First-principles data

According to r2SCAN+D3(BJ)-ATM, C₆H₇N₃OS (P2₁/c) (under 3 GPa) has a theoretical band gap Eg of 2.31 eV.